Simulation summary

According to r2SCAN, Si: silicon with 1 C and 1 Si added, in charge state +2, structure a906b6 has an energy difference ΔE with respect to the starting configuration of -0.30 eV.